First-principles data

| Crystal | System | Method | Remark | Result |
|---|---|---|---|---|
| potassium niobate/Ba0.5Pb0.5TiO3 interface, pseudomorphic on GdScO3(001) | - | a dielectric-dependent hybrid with spin–orbit coupling | - | hole barrier from the first layer into the second layer -0.766 eV; theoretical band gap of the first layer 2.932 eV; theoretical band gap of the second layer 2.549 eV |
| orthorhombic Ba2ZnSb2(110) grown on trigonal lanthanum oxide (0001) | - | r2SCAN+rVV10 | - | work per unit area to separate the interface into two free surfaces 0.52 J/m^2; shortest interatomic distance across the interface 2.53 Å; dipole-induced potential shift at the interface -0.58 eV |
| a-Ge0.8Ti0.2O2 on a silicon substrate | - | r2SCAN | a learned potential made the glass; this method failed its lab check | dielectric film density 3.386 g cm⁻³; high-frequency dielectric constant of the insulator 2.764 |
| hexagonal molybdenum mononitride (10-10) contact to cubic zinc selenide (100) | - | r2SCAN+rVV10 with HSE06 band edges | this method failed a lab check: a barrier's change between two metals on one substrate | n-type barrier height 0.95 eV; p-type barrier height 1.40 eV |
| tetragonal magnesium fluoride (100)/cubic ruthenium monosilicide (100) heterojunction | - | r2SCAN+rVV10 with HSE06 band edges | - | hole barrier from the film into the substrate -6.36 eV; electron barrier from the substrate into the film 2.58 eV |
| substitutional As on the Si site at the Mo(110)/4H-SiC(0001) interface | 1.22×10¹⁴ per cm² | HSE06 | the reference site may not be converged; a lone dopant may differ; an idealized interface; the same calculation in r2SCAN failed its lab check on Si and Ge | segregation energy E_seg referenced to 4H-SiC bulk (negative = favors interface) -2.31 eV |
| R-3 BaSnF6(10-10) on Fm-3m BaTe(100) | - | r2SCAN+rVV10 | - | work per unit area to separate the interface into two free surfaces 0.37 J/m^2; shortest interatomic distance across the interface 2.67 Å; dipole-induced potential shift at the interface 0.05 eV |
| α-Pt2Si(100) contact to rock-salt nickel oxide (100) | - | r2SCAN+rVV10 with HSE06 band edges | this method failed a lab check: a barrier's change between two metals on one substrate | n-type barrier height 2.90 eV; p-type barrier height 1.72 eV |
| Ca3Sb/a-ZrO2 interface | - | r2SCAN | a learned potential made the glass | metal work function after separation from the dielectric 2.968 eV |
| a-Zr0.8P0.2O1.28N0.55 on a gallium nitride substrate | - | r2SCAN with hybrid band edges | a learned potential made the glass | valence-edge offset (hole barrier) 0.179 eV |
| potassium metaantimonate/Sr0.5Ca0.5TiO3 interface, pseudomorphic on Sr0.5Ca0.5TiO3(001) | - | a dielectric-dependent hybrid with spin–orbit coupling | - | hole barrier from the first layer into the second layer -0.968 eV; theoretical band gap of the first layer 2.006 eV; theoretical band gap of the second layer 3.646 eV |
| PdCu3/zinc oxide (0001) metal-semiconductor junction | - | r2SCAN with HSE06 band edges | this method failed its lab check | n-type barrier height 0.50 eV; p-type barrier height 2.00 eV |